crystal, symmetry, system, method, remark, result, experiment
Cd5HgSe4Te2, P3m1, "ε_[11-20] = +4.5%, uniaxial", GAM, without LO-TO splitting, ω_max(Γ) 169 cm⁻¹, -
MgSnSeO6, P312, -, PBEsol, -, average electron effective mass 0.33 m0, -
CaLaCoCu, C2, -, HSE06, -, electronic DOS in a window of about ±0.4 eV centered on the Fermi energy 0.558 states/eV per atom, -
AgCuHgGeTe4, I-4, -, r²SCAN, -, lattice constant a 6.323 Å; lattice constant c 12.16 Å; density 6.523 g/cm^3; avg. NN distance rNN 2.634 Å, -
α′-CoFe, -, -, SCAN, -, magnetic moment 2.40 Bohr magnetons per atom, "saturation moment per atom 2.5 μB (ordered CsCl type, 298 K, atomically ordered, approximate value)"
Y3PdGa2, P4/mmm, -, mBEEF, -, cell volume per atom 22.4 Å3/atom, -
Sr3CaMg2, P4/mmm, lattice fixed to that of Ba3CaMg2, HISS+SOC, -, computed energy band gap 0.00 eV, -
SrZrP2O8, P-3m1, -, SCAN, -, cell volume per atom 14.0 Å3/atom, -
Na2LiTaS4, P-42m, "ε_[100] = +1%, uniaxial", TPSSh, -, computed energy band gap 4.03 eV, -
VPd3, R-3m, -, MVS, -, magnetic moment 0.37 Bohr magnetons per atom, -
In4GaP5, I-4, -1.5% uniaxial strain along [100], MACE-MPA-0 (machine-learned potential), -, lowest optical phonon frequency at Γ (imaginary shown as negative) 74.71 cm⁻¹, -
ScRhGaAl4, P4/mmm, -, HSEsol+SOC, -, computed energy band gap 0.00 eV, -
Rb4SSe, P4/mmm, +0.5% biaxial strain parallel to (001), GAM, -, mean biaxial stress (tension positive) 0.149 GPa, -
Cr2PtAu5, I4/mmm, -, r2SCAN+rVV10, -, magnetic moment 1.12 Bohr magnetons per atom, -
ScHfRuCu, F-43m, -, PBEsol, -, lowest optical phonon frequency at Γ (imaginary shown as negative) 127.9 cm⁻¹; electron-phonon interaction constant lambda 0.316; 300 K electron mean free path 7.101 nm, -
Al3As2P, Imm2, -, PBEsol, -, bulk modulus B0 77 GPa, -
WCdAl2, I4/mmm, -, optB88-vdW, -, computed energy band gap 0.00 eV, -
Au2HgSiS2Se2, Fmm2, -, r2SCAN+SOC, doubtful: the gap is so narrow that the bands may be crossed or inverted, computed minimum direct band gap 0.019 eV, -
MoN2F4, P-1, -, r2SCAN+rVV10, without LO-TO splitting, ω_max(Γ) 2415 cm⁻¹, -
Mn4CP, I422, -, HSE06, doubtful: it relaxed to a cell whose proportions differ from the given one's by over 8%, lowest optical phonon frequency at Γ (imaginary shown as negative) -374.0 cm⁻¹, -
Ag2SiSe3, P21/c, -, HSEsol+SOC, -, computed minimum direct band gap 1.673 eV, -
Sc3AlN4, R-3m, -, r²SCAN, -, cell volume per atom 10.7 Å3/atom, -
CsRb2KH4, P4/mmm, -4.5% biaxial strain parallel to (001), r²SCAN, -, lowest optical phonon frequency at Γ (imaginary shown as negative) 14.54 cm⁻¹, -
Ca4BiTeSBr, I-4m2, -, r²SCAN, -, maximum phonon frequency at Γ (simulation cell) 217.1 cm⁻¹; enthalpy of mixing ΔH_mix from the I4/mmm end members Ca4BiTe2Br and Ca4BiS2Br 3.514 meV atom⁻¹, -